Calculated properties

C6H6In2F2O4 (P-1) was studied in AK13, where its electron effective mass m* equals 1.57 m0.